First-principles data

Compound & Symmetry & Theory & Computed onset above band gap [eV] & Onset of direct absorption at 10 per μm [eV] & Direct absorption at 589 nm [per μm] & Efficiency of an ideal solar cell 0.5 μm thick by direct absorption [%] \\
\hline
CuPdBr$_4$ & C2/m & r²SCAN+rVV10 shifted to the HSE06 gap & 0.14 & 2.27 & 1.9 & 19.9 \\
UMg2K3Se6 & C2/m & r²SCAN+rVV10 shifted to the HSE06 gap & 0.25 & 2.77 & 0.00 & 12.0 \\